r2SCAN+rVV10 predicts that a surface O atom (bonded to H and Zr; accepting an H bond from O; 0.8 Å above the adsorbate-free surface's top heavy atom) beside intact adsorbed MeOH on hydroxylated (-111) surface of monoclinic ZrO2 with 4.5 bridging OH groups per nm² (surface coverage 0.75 nm⁻²) (remark: a bond of the surface opens) has an oxygen–hydrogen bond length of 0.96 Å, an oxygen–zirconium bond length of 2.13 Å and a H···acceptor distance of the hydrogen bond accepted from O of 1.45 Å.
r2SCAN meta-GGA predicts that rhodium metal (Rh) (Fm-3m, cubic) ((111) biaxial tension, equal in-plane strains, zero out-of-plane normal stress) (remark: run without spin, though a magnetic state lies lower at the highest stress; past the first instability in r2SCAN) has a volume strain εV at 10% in-plane biaxial strain of 14.5 %, a volume strain εV at 12% in-plane biaxial strain of 17.1 %, a volume strain εV at 14% in-plane biaxial strain of 19.6 % and a volume strain εV at 16% in-plane biaxial strain of 21.7 %.
PBEsol + Boltzmann transport with a constant mean free path predicts that Zr2Ni7 (C2/m, monoclinic) (r2SCAN-relaxed structure, a < c < b) (remark: the same calculation in r2SCAN missed its lab check) has a direction-averaged ordinary low-field Hall coefficient RH at 295 K (negative for electrons) of 1.11 ×10⁻¹⁰ m³/C.
PBE0-D3(BJ)//ωB97X-D3(BJ) gives the gas-phase dissociative ionization e⁻ + SiF3(NCO) → SiF3⁺ + NCO + 2 e⁻ (remark: not checked against measurements) a minimum energy thermochemically required for the reaction at 0 K of 14.60 eV.
B2GP-PLYP-D3(BJ)//ωB97X-D3(BJ) gives gaseous Zr(OMe)4 (name: tetramethoxozirconium) (remark: not checked against measurements; the ion is at best metastable) an adiabatic electron affinity (EA_a) of -0.62 eV and a vertical detachment energy of the anion of 0.94 eV.
CCSD(T)//ωB97X-D3(BJ) gives vapor-phase SiH2Cl2 addition to WOF4 producing W(SiH2ClO)ClF4 (remark: not checked against measurements; its basis overbinds saddles with such heavy atoms, so the barrier is probably too low) an activation enthalpy ΔH‡ at 298 K for the singlet pathway from isolated reactants of 88.4 kJ/mol.
r2SCAN meta-GGA predicts that titanium disilicide (TiSi2) (Fddd, orthorhombic) (C54 phase, b < a < c, (011)[0-11] shear, all other stress components relaxed) has a separation of the neighboring silicon atoms pulled apart most when sheared to 0% strain of 2.519 Å, a separation of the neighboring silicon atoms pulled apart most when sheared to 1.4% strain of 2.529 Å, a separation of the neighboring silicon atoms pulled apart most when sheared to 3.5% strain of 2.545 Å, a separation of the neighboring silicon atoms pulled apart most when sheared to 7% strain of 2.578 Å, a separation of the neighboring silicon atoms pulled apart most when sheared to 10.5% strain of 2.617 Å and a separation of the neighboring silicon atoms pulled apart most when sheared to 14% strain of 2.662 Å.
r2SCAN meta-GGA predicts that epitaxial AlAs/GaAs(001) stack with AlAs strained to the in-plane lattice constant of GaAs (interface index 2) (remark: not checked against measurements) has a conduction band offset (CBM of AlAs less that of GaAs) of 0.33 eV.